First-principles data

Calculations on a-Ge<sub>10</sub>S<sub>7</sub>Te<sub>83</sub> with r²SCAN+rVV10 (remark: a learned potential made the glass; this method failed its lab check; its conductivities tend to be low) yield a κ<sub>AF</sub> at 100 K of 0.124 W/mK, a κ<sub>AF</sub> at 150 K of 0.128 W/mK, a κ<sub>AF</sub> at 200 K of 0.130 W/mK, a κ<sub>AF</sub> at 250 K of 0.131 W/mK, a κ<sub>AF</sub> at 400 K of 0.132 W/mK and a κ<sub>AF</sub> at 500 K of 0.132 W/mK. With r²SCAN+rVV10, we obtain for amorphous Si77Sr23 oxide (remark: a learned potential made the glass; the cells have voids) an average Born dynamical charge of oxygen of -1.68 e, an average Born dynamical charge of silicon of 3.14 e and an average Born dynamical charge of strontium of 2.41 e. Calculations on amorphous Ge48Te37S15 with r2SCAN meta-GGA (remark: a learned potential made the glass) yield a static dielectric constant of 28.588. Calculations on amorphous La59Hf29Al12 oxide with r²SCAN+rVV10 (remark: a learned potential made the glass) yield an average Born dynamical charge of aluminum of 2.75 e, an average Born dynamical charge of hafnium of 4.73 e, an average Born dynamical charge of lanthanum of 4.12 e and an average Born dynamical charge of oxygen of -2.50 e.